First-principles data

1. GaS4Sb3Te2 (space group #8): r2SCAN+D4 heat of formation -0.30 eV atom⁻¹
2. AlB2-type Al2Th: r²SCAN near-Fermi-level density of states (DOS, window half-width ≈ 0.4 eV) 0.296 states/eV per atom
3. NPTi2 (space group #166): PET-OMAD-S (machine-learned potential) wavenumber of the lowest-lying optical phonon at the Brillouin zone centre (negative if imaginary) 223.1 cm^-1
4. BiSbSeTe2, sheet: HSEsol (remark: doubtful) ionization potential 5.31 eV
5. FeGa3 (space group #136), point defect V(Fe)[0], 32-atom simulation cell, Ga-rich chemical potentials: revPBE (remark: doubtful: it includes the strain energy of another functional's geometry) E_f 1.02 eV
6. N6Sc5Y (space group #65), (0 1 0) surface, 13.6 Å thick film: GGA-PBEsol surface formation energy 1.48 J/m2
7. MoNiP (space group P-62m), Co substituting for Ni, 1 in 9: r²SCAN (remark: doubtful: it includes the strain energy of another functional's geometry) substitution energy E_sub -0.02 eV
8. CdMg5 (space group #12), (0 1 0) surface, 14.3 Å thick film: GGA-PBE near-Fermi-level density of states (DOS, window half-width ≈ 0.2 eV) 0.435 states/eV per atom
9. Sn2TiZr (space group #31), (1 0 0) surface, 4.2 Å thick film: r²SCAN (remark: doubtful: it includes the strain energy of another functional's geometry) surface formation energy 1.10 J/m2
10. PtTe (space group #166): rev-vdW-DF2 near-Fermi-level density of states (DOS, window half-width ≈ 0.2 eV) 0.482 states/eV per atom, average band velocity magnitude at E_F 7.885 10⁵ m/s
11. CSi (space group #12), (1 0 0) surface, 14.9 Å thick film: r²SCAN ionization potential 4.26 eV; vs lab value: CSi (phase not stated): ionisation energy = 6.5 eV (approximate value)
12. AuCu3-type LaTl3: r²SCAN (remark: doubtful) near-Fermi-level density of states (DOS, window half-width ≈ 0.4 eV) 0.401 states/eV per atom